Q: What does transition-state theory on rev-vdW-DF2//r2SCAN+rVV10 give for the reaction O-H* + AlMe2(OiPr) → O-AlMe2* + iPrOH (AlMe2(OiPr) = isopropoxodimethylaluminium) at a full inhibitor layer of bis(dimethylamino)dimethylsilane (bound by SiMe2(NMe2)2 + H* → SiC4H12N* + C2H7N; 2.1 per nm²) on a-SiO$_2$ with a surface OH coverage of 4.1 per nm² (1.45 nm² cell, gas at 10 Pa) (remark: not checked against measurements; from a constrained structure, not a true saddle; one patch of a glass that a learned potential made; the slab has a lower form; the top may be a constrained point on the way into the layer; with estimated vibrations)?
A: The Arrhenius activation energy of the reaction from the adsorbed state at 250 °C is 0.72 eV, the log10 of the rate constant from the adsorbed state in s⁻¹ at 250 °C is 6.1, the log10 of the reverse rate constant in s⁻¹ at 250 °C is 7.3 and the log10 γ (γ = reaction probability per collision) at 250 °C is -3.4.